compound & space group & system & theory & result \\
\hline
As3BiGa4 & P-43m & +1.5% shear strain between [001] and [110] & GFN1-xTB (tight binding) & energy relative to the unstrained cell 0.470 meV/atom; shear stress 0.386 GPa \\
magnesium cadmium zinc sulfide (MgCdZnS3) & P6_3mc & - & MACE-MPA-0 (machine-learned potential) & formation energy -0.94 eV/atom \\